DFT results

Q: What does r²SCAN give for the nitrogen–hydrogen complex (N(P)–Hᵢ) in zinc-blende indium(III) phosphide (space group #216) (q = +1)?
A: The Bader charge of In (mean over 3 atoms 2.4 Å from the defect's centre) is 0.97 e, the Bader charge of In (one atom 3.1 Å from the defect's centre) is 0.75 e, the Bader charge of P (mean over 4 atoms 4.1 Å from the defect's centre) is -0.83 e, the Bader charge of P (mean over 3 atoms 4.2 Å from the defect's centre) is -0.81 e and the Bader charge of P (mean over 3 atoms 4.3 Å from the defect's centre) is -0.83 e.